Task: estimate the r²SCAN result for CuAl (space group Pmma).
Answer: plasma frequency 5.71 eV, rms Fermi velocity 9.71 ×10⁵ m/s, resistivity times mean free path 15.7 ×10⁻¹⁶ Ω m², lowest plasma frequency 5.44 eV, highest plasma frequency 6.14 eV and resistivity times mean free path along best axis 13.4 ×10⁻¹⁶ Ω m²

Q: What does r²SCAN+U give for CrMg2O4 (space group C2/c)?
A: The site moments (Cr) is 1.71 μB.